Computed values

Calculations on one extra Y atom in Al₂Y in Fd-3m (in an Al site, the original Al pushed off it) with PBEsol + dilute-defect thermodynamics (remark: not checked against measurements) yield a low-T effective defect formation energy, E_f^eff, for the on-stoichiometry crystal of 4.83 eV.